First-principles data

HISS run on O vacancy near the amorphous HfO2/amorphous In3GaZn2O8 interface, 6.4 angstroms inside the In3GaZn2O8 (amorphous) from interface 1 (remark: one site in one model; a metastable level in HSE06; the glass itself may hold the carrier; the same calculation in HSE06 missed its lab check) finished: ε(+1/0) − E_VBM, a-In3GaZn2O8 = 2.44 eV
TASK run on near-interfacial V_O defect containing 2 added H atoms, a-Al2O3 on a-In3GaZn2O8, 2.6 angstroms inside the In3GaZn2O8 (amorphous) from interface 1 (remark: one site in one model; a metastable level in HSE06; the glass itself may hold the carrier; the passivant doesn't stay bonded at the defect; the defect moves or rebonds away from this site; includes a wider rearrangement of the stack; an unsure charge correction; the same calculation in HSE06 missed its lab check) finished: ε(+4/+3) − E_VBM, a-In3GaZn2O8 = 0.37 eV